## In dangling bond (backed by two As and one O) with Si in place of the In near the interface of HfO2 on In-terminated InAs(001), interface 1 (cation-terminated upper (001) face of InAs under HfO2), 0.2 Å into InAs
r2SCAN results
remark: one site in one model; not checked against measurements
passivation reaction energy (negative if exothermic) exchanging atoms with Si and tetragonal In (Fermi level at mid-gap of InAs): 0.14 eV